zirconium diboride (P6/mmm), AlB2 structure, sheared on the (10-10) plane in the [0001] direction, all other stresses zero by r2SCAN meta-GGA -> Zr-B bond length (most elongated bond of this type) under a shear strain of 17.5% 2.819 Å, Zr-B bond length (most elongated bond of this type) under a shear strain of 21% 2.881 Å, Zr-B bond length (most elongated bond of this type) under a shear strain of 24.5% 2.942 Å, Zr-B bond length (most elongated bond of this type) under a shear strain of 26.2% 2.953 Å, Zr-B bond length (most elongated bond of this type) under a shear strain of 27.1% 2.960 Å